Compound  Space group  Case  Theory  Remark  Result
YCo2Ge2  I4/mmm  -  r2SCAN  -  N(E) within ~0.2 eV of EF 0.483 states/eV per atom
TiW2NbC4  Pmm2  -  WC  -  N(E) within ~0.2 eV of EF 0.684 states/eV per atom
MgSnS3  R3m  on the lattice of MnSnS3  vdW-DF-C09  -  N(E) within ~0.2 eV of EF 0.381 states/eV per atom
InAlTe2  R-3m  -  r2SCAN  -  N(E) within ~0.2 eV of EF 0.149 states/eV per atom
AgIn  P-3m1  +3% biaxial strain in the (0001) plane  r2SCAN  doubtful: the k-mesh, or the interpolation on it, may be too coarse  N(E) within ~0.2 eV of EF 0.336 states/eV per atom; mean carrier speed at the Fermi energy 10.12 10⁵ m/s
ScTaB2  Pmn21  +1.5% uniaxial strain along [010], other dimensions held  PBEsol  -  N(E) within ~0.2 eV of EF 0.517 states/eV per atom; E(ε) − E(0) 3.058 meV per atom; uniaxial stress (tension positive) 5.577 GPa
ZrOHCl  Pmm2  +0.8% biaxial strain in the (001) plane  SCAN  -  N(E) within ~0.2 eV of EF 0.494 states/eV per atom; mean carrier speed at the Fermi energy 2.237 10⁵ m/s
Pd2CrNiO4  P2/m  -  PBEsol  -  N(E) within ~0.2 eV of EF 0.574 states/eV per atom
RhCo  R-3m  -  r2SCAN  -  N(E) within ~0.2 eV of EF 1.028 states/eV per atom; mean carrier speed at the Fermi energy 4.272 10⁵ m/s; spin polarization near the Fermi level -63.61 %; largest atomic spin magnetic moment 2.153 μ_B
PbSi4C4Sn  P3m1  +0.8% biaxial strain in the (0001) plane  rev-vdW-DF2  -  N(E) within ~0.2 eV of EF 0.185 states/eV per atom; E(ε) − E(0) 1.920 meV per atom; mean in-plane stress σ∥ (positive = tensile) 2.623 GPa
Ta2NbCN2  Pm  -  r2SCAN  -  N(E) within ~0.2 eV of EF 0.209 states/eV per atom
Cu2ZnSnO4  P-3m1  -  PBEsol  doubtful  N(E) within ~0.2 eV of EF 0.450 states/eV per atom